Computed values

[r2SCAN+rVV10] LaRhSe (lanthanum rhodium selenide) (P6_3/mmc): mean atomic volume = 21.3 Å^3/atom
[r2SCAN+U] zinc-blende manganese(II) oxide: G = 27 GPa, E-modulus = 75 GPa; vs experimental value: MnO (cubic, Fm-3m): Young's modulus 173 GPa (293 K, polycrystal average from single-crystal data); MnO (rock salt, Fm-3m): shear modulus 68.9 GPa (303 K, Hill average of single-crystal constants, resonance)
[r2SCAN+U] Ni2In2O5 (P-1): formation energy per atom = -1.54 eV/atom
[r2SCAN+rVV10] BiAl3O6 (bismuth aluminum oxide) (Pcca): theoretical density = 6.23 g/cc, decomposition energy (negative if stable) = 34 meV per atom, cohesive energy (E_coh) = 5.93 eV/atom
[r2SCAN+U] SrY2NiO5 (strontium yttrium nickel oxide) (Pbcm): formation energy per atom = -3.04 eV/atom
[r2SCAN+U] SrCa3Cr4O8 (strontium calcium chromium oxide) (Pmm2): site magnetic moment (max.) = 2.80 μ_B, μ_0M_s = 0.00 T, ferromagnetic stabilization energy relative to the lowest competing magnetic order = -255 meV per magnetic atom
[r2SCAN meta-GGA] BaIr2O5 (barium iridium oxide) (P-1): calculated VBM–CBM gap = 0.24 eV
[PBEsol+DMFT at 600 K with a fixed double counting] intermetallic TaMoFe4 (F-43m), double counting: fixed, bands: pbesol, kelvin: 600: share of the density of states projected onto magnetic ions at the poorer gap edge in dynamical mean-field theory (0 if there is no gap or a wide band sets it) = 0.00 %